Computed values

W$_{2}$C (ditungsten carbide) in P$\bar{3}$1m, Be in solid solution, chemical potentials bounded by the elemental phases or spontaneous vacancy formation, competing compounds not considered
functional: PBEsol on r2SCAN geometries
remark: the same calculation in r2SCAN missed its lab check
equilibrium E$_{a}$ for W-vacancy-assisted diffusion from the ground-state site, W-rich: 4.27 eV
activation energy for W-vacancy-mediated diffusion at equilibrium under C-rich conditions, referenced to the most stable site: 4.16 eV

WC (tungsten carbide) in P$\bar{6}$m2, Bi in solid solution, chemical potentials bounded by the elemental phases or spontaneous vacancy formation, competing compounds not considered
functional: RPBE on r2SCAN geometries
remark: the same calculation in r2SCAN missed its lab check
equilibrium E$_{a}$ for W-vacancy-assisted diffusion from the ground-state site, W-rich: 9.18 eV
activation energy for C-vacancy-mediated diffusion at equilibrium under W-rich conditions, referenced to the most stable site: 8.59 eV
activation energy for W-vacancy-mediated diffusion at equilibrium under C-rich conditions, referenced to the most stable site: 8.78 eV
equilibrium E$_{a}$ for C-vacancy-assisted diffusion from the ground-state site, C-rich: 9.81 eV